[r2SCAN+rVV10] PH3 on the fully Ge–Cl terminated Ge(111) surface, not dissociated, surface concentration 0.80E14 cm-2: shortest adsorbate-surface P(ads)···Cl(surf) contact (non-bonded) = 3.50 Å, largest P-H bond length change upon adsorption = 0.001 Å
[DFT-HSE06] zinc-blende CdTe (F-43m), F on Te's site (remark: spin-orbit coupling matters here, and is left out; this method missed its lab check): (+/−) charge transition level above the VBM = 1.37 eV, (+/−) charge transition level below the CBM = 0.20 eV
[r2SCAN+rVV10] substrate-free Hf0.5Zr0.5O2 film with a thickness of 16 cation layers, cut parallel to the (011) plane of the polar Pca21 crystal, polar c axis, layer-by-layer Hf/Zr ordering, no adsorbates (remark: this method missed its lab check; it may have no barrier to the lower form; only metastable): deviation of the cation interplanar spacing d_7,8 from its bulk value (planes indexed from the surface with positive polarization charge) = 0.7 %, deviation of the cation interplanar spacing d_8,9 from its bulk value (planes indexed from the surface with positive polarization charge) = 0.4 %, deviation of the cation interplanar spacing d_9,10 from its bulk value (planes indexed from the surface with positive polarization charge) = 0.7 %, deviation of the cation interplanar spacing d_10,11 from its bulk value (planes indexed from the surface with positive polarization charge) = 0.8 %, deviation of the cation interplanar spacing d_11,12 from its bulk value (planes indexed from the surface with positive polarization charge) = -0.2 %, deviation of the cation interplanar spacing d_12,13 from its bulk value (planes indexed from the surface with positive polarization charge) = 3.3 %
[DFT-r2SCAN] 4H-SiC, Mg–C complex (Mg_Si–C_i), at a cubic (k) Si lattice site, total spin moment 0 μB in the 0 charge state and 1 μB in the -1 charge state (remark: such values missed their lab check): E_rel (q = 0, from the q = -1 geometry) = 0.69 eV, HR factor, q = 0, starting at the q = -1 geometry = 12, ħω_eff, charge state q = 0, along the 0/-1 configuration coordinate = 52 meV, E_rel (q = -1, from the q = 0 geometry) = 0.65 eV, HR factor, q = -1, starting at the q = 0 geometry = 9.4, ħω_eff, charge state q = -1, along the 0/-1 configuration coordinate = 64 meV